With r2SCAN+rVV10, we obtain for Ca3PN (110) [Pm-3m]/BaSnO3 (110) [Pm-3m], lattice match 2 a work of separation per unit area of 1.19 J m-2, a closest atomic contact across the interface of 2.31 angstrom and an interface dipole Δ of -2.44 eV. Calculations on F-43m AlAs(100) on P3121 Te(10-10) with r2SCAN+rVV10 yield a work of separation per unit area of 1.19 J m-2, a closest atomic contact across the interface of 2.59 angstrom and an interface dipole Δ of 1.07 eV. With r2SCAN+rVV10, we obtain for Im-3m Na(111) on P42/mnm TaO2(100) a work of separation per unit area of 0.898 J m-2, a closest atomic contact across the interface of 2.30 angstrom and a work function of Na minus that of TaO2 of -1.73 eV. With r2SCAN+rVV10, we obtain for KYS2 (10-14) [R-3m]/BaTiO3 (210) [P4mm] a work of separation per unit area of 1.40 J m-2, a closest atomic contact across the interface of 2.26 angstrom and an interface dipole Δ of -0.0361 eV. Calculations on TaVO5 (100) [Pnma]/MnS (100) [Fm-3m] with r2SCAN+rVV10 yield a work of separation per unit area of 0.320 J m-2, a closest atomic contact across the interface of 2.09 angstrom and an interface dipole Δ of 0.937 eV. Calculations on Rb2Te (111) [Fm-3m]/WSe2 (0001) [P6_3/mmc] with r2SCAN+rVV10 yield a work of separation per unit area of 0.237 J m-2, a closest atomic contact across the interface of 3.62 angstrom and an interface dipole Δ of -1.05 eV. With r2SCAN+rVV10, we obtain for P63/mmc InGaO3(0001) on Ibam SiS2(100) a work of separation per unit area of 0.133 J m-2, a closest atomic contact across the interface of 3.04 angstrom and an interface dipole Δ of 0.166 eV. With r2SCAN+rVV10, we obtain for Sn (100) [I4_1/amd]/Sb2Te (0001) [P-3m1] a work of separation per unit area of 0.503 J m-2, a closest atomic contact across the interface of 3.12 angstrom and a work function of Sn minus that of Sb2Te of -0.130 eV.